DFT results

According to DFT-LDA, triclinic Bi2Ca2H4MgO10 (P-1, triclinic) (remark: doubtful: it includes the strain energy of another functional's geometry) has a formation energy from the elements of -1.9 eV per atom.
At the PW91 level, θ-CuGa2 (P4/mmm, tetragonal) shows a formation energy from the elements of 0.1 eV per atom.
At the SevenNet-l3i5 (machine-learned potential) level, a free-standing 2D crystal of ordered W0.5Mo0.5S2 shows a formation energy from the elements of -0.7 eV per atom.
According to MACE-MPA-0 (machine-learned potential), tetragonal Cs3O2Pt (P42/mnm, tetragonal) has a formation energy from the elements of -1.0 eV per atom.